Computed values

When interstitial H next to interstitial N in monoclinic HfO2 (P21/c) (in its lowest form at each charge) is calculated with DFT-r2SCAN (remark: not checked against measurements), the trap level E_t − E_v (2+/0) is 1.24 eV, the ∂(ε(+2/0) − E_VBM)/∂P is -7 meV/GPa and the pressure coefficient of the (+2/0) transition level relative to the conduction band, as depth below the CBM is 13 meV/GPa.